Formula  Symmetry  Method  Average nearest-neighbor distance at the 6-coordinate Zr site [Å]
ZrPtSe4  P2/m, monoclinic  r2SCAN+D3(BJ)  2.683
Zr3CN2  C2/m, monoclinic  r2SCAN meta-GGA  2.316
HfZr2SiO8  Pm, monoclinic  GGA-PBEsol  2.083
ThZr2O6  C2/m, monoclinic  r2SCAN meta-GGA  2.105